Relaxed structures from a DFT study of interstitial F in amorphous Ga-Zn oxide (Ga:Zn = 1:2)

They can include metastable forms and reference structures, such as a clean host or a free molecule. Learned potentials proposed many of the starting structures, and made any amorphous part.

A periodic cell (FGa24O84Zn48, charge -1), relaxed in r2SCAN:
157
Lattice="12.67 0 0 0 12.67 0 0 0 12.67" pbc="T T T"
Ga 0.488 9.081 0.01
O 8.699 10.006 0.129
Zn 3.374 10.679 0.101
O 6.707 11.684 0.119
O 6.728 7.996 0.449
O 11.849 10.292 0.573
Zn 5.79 0.602 0.697
Zn 6.96 6.063 0.815
O 4.009 12.357 0.838
Zn 8.807 3.795 0.964
Zn 6.909 9.983 1.035
Zn 0.986 6.029 1.14
Zn 10.236 9.304 1.068
Ga 10.15 0.696 1.208
O 12.003 0.919 1.178
Ga 10.252 6.237 1.247
O 1.166 7.976 1.421
O 8.984 2.046 1.649
Zn 4.291 5.805 1.704
O 3.076 10.068 1.938
Zn 12.16 11.713 1.901
O 8.678 5.565 1.985
O 2.555 5.339 2.138
O 11.906 5.793 2.106
O 6.202 1.113 2.498
Zn 4.43 11.297 2.542
O 10.241 12.026 2.499
O 5.926 6.217 2.605
O 10.34 7.992 2.585
O 5.996 10.008 2.741
Ga 2.217 8.766 2.789
Ga 7.765 1.856 3.053
Zn 5.689 8.076 3.182
Zn 12.117 7.52 3.337
O 0.717 11.462 3.278
Zn 7.426 5.27 3.455
Zn 12.003 4.492 3.564
Ga 2.67 4.487 3.714
O 3.714 7.989 3.657
Zn 4.926 1.635 3.819
O 7.2 3.4 3.864
O 3.885 12.529 3.937
Zn 2.006 12.629 3.906
O 0.816 8.734 4.043
O 3.631 2.994 4.055
Zn 9.193 8.07 4.064
O 8.663 0.925 4.348
Ga 9.976 12.014 4.327
O 1.011 3.93 4.389
Zn 6.925 10.267 4.422
O 10.507 3.785 4.455
O 7.314 8.221 4.542
Ga 0.165 10.388 4.673
O 11.027 10.382 4.778
O 12.014 6.299 4.952
O 8.588 10.953 5.055
Zn 10.258 2.106 5.216
O 2.919 5.599 5.236
O 8.182 5.662 5.278
O 1.329 0.983 5.374
Ga 3.656 7.343 5.362
Zn 2.285 2.56 5.475
Zn 10.132 5.31 5.54
O 10.901 0.379 5.593
O 5.702 1.165 5.739
Zn 7.592 3.76 5.735
Zn 0.943 5.399 5.743
O 5.334 6.679 5.814
O 5.692 10.694 5.836
Zn 4.468 12.15 5.76
O 9.856 8.098 5.899
Zn 7.695 0.857 6.027
Ga 7.124 7.051 6.035
O 1.164 10.908 6.141
Ga 9.646 9.918 6.206
Zn 4.546 4.989 6.533
Zn 11.628 7.482 6.483
O 8.829 2.555 6.658
O 2.755 8.036 6.759
O 6.062 3.81 6.909
Ga 1.5 12.619 6.877
O 3.391 2.963 7.007
Ga 5.052 2.171 7.127
O 3.323 12.585 7.253
O 10.672 5.783 7.363
Zn 1.735 9.529 7.351
Ga 6.642 10.835 7.375
Zn 11.198 12.509 7.415
O 8.062 9.646 7.467
O 0.897 5.284 7.646
O 10.608 10.642 7.62
O 7.556 12.449 7.588
O 0.048 8.441 7.723
O 7.511 6.831 7.823
Zn 2.157 6.748 8.054
O 0.283 0.244 8.21
O 3.681 5.472 8.188
Ga 9.706 2.648 8.313
O 11.485 3.108 8.277
Ga 11.948 4.865 8.394
Zn 9.357 6.624 8.424
O 10.024 0.864 8.743
Zn 2.893 3.724 8.707
Ga 11.585 9.491 8.704
Zn 6.776 3.708 8.79
O 5.515 10.758 8.794
O 5.649 2.053 8.866
Zn 3.789 11.675 8.902
O 2.354 10.291 9.068
Ga 8.473 0 9.158
O 10.164 8.346 9.233
Ga 8.7 9.512 9.182
O 8.601 3.576 9.417
Zn 12.412 1.654 9.486
F 1.417 2.922 9.623
Ga 6.914 6.794 9.61
O 6.07 5.089 9.932
Ga 4.208 5.873 9.924
O 2.509 7.05 10.022
O 5.203 7.46 10.031
O 11.799 5.629 10.066
O 8.916 11.094 10.086
O 7.413 8.706 10.226
Zn 5.606 9.515 10.165
O 12.019 10.354 10.187
Zn 1.09 11.249 10.21
O 8.653 6.397 10.305
Ga 5.655 1.032 10.405
O 4.081 0.066 10.483
Zn 2.75 8.934 10.479
O 7.409 0.467 10.576
O 3.632 4.206 10.599
Zn 0.892 6.4 10.797
Zn 10.796 7.245 10.87
O 0.237 0.006 11.134
Zn 8.705 4.622 11.061
O 11.896 2.469 11.21
Zn 11.286 11.54 11.494
Zn 11.776 4.292 11.615
O 12.538 7.803 11.567
O 4.361 9.397 11.634
Zn 2.178 3.675 11.679
Zn 5.516 4.007 11.696
O 1.771 10.066 11.814
Ga 8.252 11.685 11.826
Zn 8.279 8.225 11.933
O 5.29 2.02 11.981
Zn 3.395 0.916 12.105
Zn 5.054 7.687 12.128
O 0.9 5.009 12.19
O 9.829 12.574 12.25
Ga 0.231 1.406 12.316
O 7.326 4.396 12.483
O 1.945 2.029 12.574
O 10.178 4.761 12.568
O 4.856 5.832 12.572
O 9.979 7.56 12.635

A periodic cell (FGa24O84Zn48, charge -1), relaxed in HSE06:
157
Lattice="12.67 0 0 0 12.67 0 0 0 12.67" pbc="T T T"
Ga 0.49 9.054 0.038
O 8.712 10.004 0.124
Zn 3.376 10.642 0.112
O 6.734 11.686 0.12
O 6.745 7.994 0.44
O 11.863 10.27 0.604
Zn 5.799 0.591 0.696
Zn 6.963 6.063 0.818
O 4.022 12.328 0.827
Zn 8.806 3.787 0.944
Zn 6.923 9.985 1.035
Zn 10.238 9.286 1.068
Ga 10.154 0.704 1.213
O 12 0.947 1.183
Zn 0.986 6.004 1.153
Ga 10.251 6.218 1.228
O 1.16 7.953 1.449
O 8.979 2.044 1.646
Zn 4.3 5.788 1.698
O 3.071 10.048 1.948
Zn 12.166 11.73 1.903
O 8.682 5.554 1.968
O 2.567 5.31 2.134
O 11.894 5.781 2.094
O 6.198 1.127 2.492
Zn 4.416 11.288 2.545
O 10.252 12.043 2.504
O 5.927 6.22 2.602
O 10.326 7.991 2.588
O 6 10.007 2.737
Ga 2.209 8.759 2.805
Ga 7.761 1.856 3.048
Zn 5.68 8.077 3.192
Zn 12.105 7.528 3.326
O 0.718 11.472 3.284
Zn 7.434 5.269 3.442
Zn 11.993 4.479 3.551
Ga 2.662 4.471 3.711
O 3.705 7.987 3.672
Zn 4.912 1.619 3.812
O 7.207 3.403 3.852
O 3.869 12.522 3.937
Zn 1.988 12.661 3.912
O 0.806 8.747 4.044
O 3.614 2.979 4.053
Zn 9.191 8.09 4.077
O 8.657 0.924 4.339
Ga 9.982 12.017 4.326
O 1.004 3.933 4.381
Zn 6.918 10.265 4.429
O 10.505 3.791 4.457
O 7.302 8.222 4.546
Ga 0.167 10.4 4.677
O 11.033 10.398 4.788
O 11.993 6.314 4.936
O 8.594 10.95 5.04
Zn 10.24 2.111 5.207
O 2.914 5.59 5.224
O 8.177 5.672 5.268
O 1.327 0.993 5.393
Ga 3.647 7.331 5.368
Zn 2.283 2.569 5.493
Zn 10.134 5.327 5.527
O 10.891 0.389 5.588
O 5.704 1.158 5.732
Zn 7.594 3.769 5.718
Zn 0.929 5.416 5.711
O 5.322 6.671 5.818
O 5.693 10.704 5.841
Zn 4.455 12.147 5.76
O 9.854 8.125 5.904
Zn 7.7 0.849 6.021
Ga 7.108 7.047 6.024
Ga 9.646 9.938 6.21
O 1.156 10.912 6.151
Zn 4.538 4.983 6.542
Zn 11.624 7.489 6.482
O 8.82 2.562 6.649
O 2.751 8.017 6.766
O 6.069 3.809 6.899
Ga 1.492 12.618 6.884
O 3.415 2.944 7.012
Ga 5.079 2.171 7.11
O 3.308 12.568 7.253
O 10.645 5.802 7.356
Zn 1.729 9.518 7.354
Ga 6.635 10.844 7.379
Zn 11.185 12.531 7.417
O 8.061 9.671 7.472
O 0.839 5.363 7.603
O 10.591 10.666 7.625
O 7.538 12.46 7.593
O 0.021 8.481 7.712
O 7.495 6.856 7.81
Zn 2.18 6.71 8.06
O 0.272 0.282 8.205
O 3.686 5.431 8.211
Ga 9.693 2.66 8.301
O 11.463 3.146 8.262
Ga 11.929 4.901 8.377
Zn 9.341 6.668 8.407
O 9.998 0.882 8.729
Ga 11.568 9.518 8.701
Zn 3.038 3.628 8.77
Zn 6.769 3.715 8.785
O 5.506 10.754 8.787
O 5.609 2.08 8.871
Zn 3.781 11.669 8.905
O 2.356 10.275 9.079
Ga 8.461 0.011 9.158
O 10.156 8.368 9.239
Ga 8.691 9.528 9.182
Zn 12.439 1.73 9.425
O 8.591 3.574 9.408
F 1.446 2.953 9.591
Ga 6.909 6.798 9.595
O 6.072 5.097 9.926
Ga 4.214 5.866 9.937
O 2.516 7.022 10.031
O 5.203 7.455 10.025
O 11.797 5.625 10.062
O 8.892 11.107 10.083
O 7.414 8.707 10.217
Zn 5.614 9.516 10.157
O 12.004 10.363 10.188
O 8.642 6.406 10.287
Zn 1.097 11.193 10.26
Ga 5.649 1.041 10.403
O 4.074 0.089 10.468
Zn 2.768 8.909 10.477
O 7.4 0.481 10.568
O 3.661 4.195 10.634
Zn 0.885 6.395 10.804
Zn 10.805 7.25 10.864
Zn 8.696 4.636 11.044
O 11.954 2.444 11.182
O 0.306 12.595 11.259
Zn 11.321 11.532 11.542
Zn 11.783 4.268 11.596
O 12.538 7.793 11.585
O 4.373 9.39 11.625
Zn 2.189 3.681 11.707
Zn 5.526 4.003 11.707
O 1.782 10 11.832
Ga 8.27 11.686 11.828
Zn 8.286 8.233 11.923
O 5.297 2.011 11.986
Zn 3.405 0.905 12.118
Zn 5.084 7.686 12.115
O 0.899 5.002 12.191
Ga 0.256 1.392 12.322
O 9.839 12.572 12.261
O 7.33 4.399 12.474
O 10.183 4.741 12.549
O 1.96 2.031 12.587
O 4.858 5.835 12.571
O 9.978 7.544 12.63
